Simulation summary

Compound	Symmetry	System	Functional	Remark	HSE06 ionization potential [eV]	Electron affinity (EA) from the HSE06 hybrid functional [eV]	measured
PbTiO3	Pbam	(0 0 1) slab, against: GaAs	HSE06, as a correction to r²SCAN	from the mean of two faces 1.1 eV apart; the crystal distorts in a learned potential	5.58	2.88	PbTiO3 (P4mm): ionisation energy 6.9 eV (valence band maximum relative to vacuum)